Calculated properties

Formula & Symmetry & Method & net magnetization [Bohr magnetons per atom] \\
\hline
Bi12SiO20 & I23 & DFT (r2SCAN) & 0.00 \\